Simulation summary

r2SCAN meta-GGA predicts that FeCoGaSi in F-43m has a magnetic moment per atom of 0.0 μB per atom. r2SCAN meta-GGA gives CsAgC2 in P4/mmm a ΔH_f of 0.3 eV/atom. r2SCAN+rVV10 predicts that Rb2CuP in Cmcm has a computed band-gap energy of 1.3 eV. r2SCAN meta-GGA predicts that CaRuSiH in P4/nmm has a mean atomic volume of 16 A^3/atom. DFT (PBEsol) predicts that Ra2BaUO6 in P2_1/c has a magnetic moment per atom of 0.0 μB per atom. r2SCAN meta-GGA gives Cu7PbSn in P4/nmm a magnetic moment per atom of 0.0 μB per atom. r2SCAN+rVV10 gives cristobalite-like GeSe2 in I-42d a mean atomic volume of 27 A^3/atom. rev-vdW-DF2 predicts that NaY2TeBr5 in Pm has a magnetic moment per atom of 0.0 μB per atom. HSE06 hybrid DFT gives HoO(OH) in P6_3mc (remark: 4f levels left out) a computed minimum direct energy gap of 6.04 eV. r2SCAN meta-GGA predicts that BaPd2SnAs in I4/mmm has a volumetric mass density of 8.00 g/cm3, a ΔE vs. competing phases of 25 meV/atom, a cohesive energy (E_coh) of 4.09 eV/atom and a total DOS at the Fermi energy of 0.36 per eV per atom. r2SCAN meta-GGA predicts that K2PdRhF6 in P4/m has a ΔH_f of -2.1 eV/atom. PBE0 gives cubic Ca2Sn in Fm-3m an E_g (PBE0) of 1.66 eV. In the lab, Ca2Sn (Pnma) shows a band gap of 0.9 eV (298 K, from conductivity slope or optical absorption edge, not stated which). r2SCAN meta-GGA predicts that NiH2 in I41/amd has a magnetic moment per atom of 0.0 μB per atom. HSE06 hybrid DFT gives Tl2OsO2Cl4 in I4/mmm a computed band-gap energy of 2.4 eV. r2SCAN+U predicts that CoAsO4 in Pmn21 has a computed band-gap energy of 1.3 eV. r2SCAN meta-GGA gives CeOs5B4 in P2/m a mean atomic volume of 12 A^3/atom. r2SCAN+rVV10 gives BaZn(BF4)F3 in P2_1 a ΔH_f of -3.3 eV/atom. r2SCAN meta-GGA predicts that LiCaSiB7 in Pmc2_1 has a mean atomic volume of 11 A^3/atom. HSE06 hybrid DFT predicts that BiPO4 in P21/m has a ΔH_f of -2.0 eV/atom. Experiment gives BiPO4 (monoclinic, P21/c) a formation enthalpy of -2.026 eV/atom. DFT (PBE) gives La2NiMnO6 in P21/c a maximum atomic magnetic moment μ_max of 2.55 μ_B, a μ_0M_s of 0.49 T and an energetic preference for ferromagnetism over the lowest-lying alternative ordering of 5.1 meV per magnetic atom. As measured, it has a saturation moment per atom of 0.496 μB (double perovskite, ceramic, low temperature). As measured, La2NiMnO6 (double perovskite) has an ordered moment of 3 μB (ceramic, for Mn, neutron diffraction). r2SCAN+rVV10 predicts that NaLi2AlF6 in P2_1 (spin-unpolarized) has a ΔH_f of -3.5 eV/atom. HSEsol gives Zn2SiTe4 in I-4 a computed band-gap energy of 1.6 eV. DFT (PBE) predicts that PrRu4Si2 in Cmmm (spin-unpolarized) has a ΔH_f of 0.1 eV/atom. r2SCAN meta-GGA predicts that LuNiSn in Pnma has a volumetric mass density of 10.16 g/cm3, a ΔE vs. competing phases of -47 meV/atom, a cohesive energy (E_coh) of 4.74 eV/atom and a total DOS at the Fermi energy of 0.45 per eV per atom.